BeF4Yb in #52 by HSE06 hybrid DFT → computed band gap Eg 3.11 eV
CoAu2Te5 in P2/m by r2SCAN+rVV10 → computed band gap Eg 0.00 eV
w-BN in #186 by GW (G0W0 from r2SCAN) → computed band gap Eg 7.35 eV [measured: BN (hexagonal, P63/mmc): band gap 6.0 eV]
Ge2MoO7 in P21 by r2SCAN+rVV10 → computed band gap Eg 0.70 eV
Be2CdO3 in #29 by r2SCAN meta-GGA → computed band gap Eg 0.30 eV
As4Sb2Zn3 in #4 by r2SCAN meta-GGA → computed band gap Eg 0.38 eV
AlBO3 in #12 by HSE06 hybrid DFT → computed band gap Eg 8.04 eV
CsFe4S8 in #1 by r2SCAN meta-GGA → computed band gap Eg 0.00 eV
Ge2WO5 in Pbcn by r2SCAN meta-GGA → computed band gap Eg 1.21 eV
AuO3Sn in #65 by HSE06 hybrid DFT → computed band gap Eg 0.00 eV
Mg8GeSi3O16 in Cm by G0W0 with spin-orbit coupling → computed band gap Eg 7.63 eV
Ag2K8MoS8 in #5 by r2SCAN meta-GGA → computed band gap Eg 0.95 eV
MoNi2O6 in #21 by r2SCAN+U → computed band gap Eg 2.16 eV
YCu3O6 in I41/a by r2SCAN meta-GGA → computed band gap Eg 0.78 eV
Bi4Te5 in #160 by HSE06+D3 (remark: without spin-orbit coupling) → computed band gap Eg 0.50 eV
BaSrYTaO6 in R3 by r2SCAN meta-GGA → computed band gap Eg 4.26 eV
Bi2Fe3O7 in #4 by r2SCAN+rVV10 → computed band gap Eg 1.05 eV
Ag3HO8Se2 in #9 by HSE06 hybrid DFT → computed band gap Eg 2.72 eV
RbCO2N4 in C2/c by r2SCAN+rVV10 → computed band gap Eg 1.54 eV
GeTe4Tm2 in #12 by r2SCAN+rVV10 (remark: 4f levels left out) → computed band gap Eg 0.94 eV
MgMo2O7 in #5 by HSE06 hybrid DFT → computed band gap Eg 5.19 eV
Cs2InK2LiSn3 in #1 by HSE06 hybrid DFT → computed band gap Eg 0.79 eV
MoNi2Cu in P4/mmm by r2SCAN meta-GGA → computed band gap Eg 0.00 eV
Sr3N2 in Ia-3 by r2SCAN meta-GGA → computed band gap Eg 0.71 eV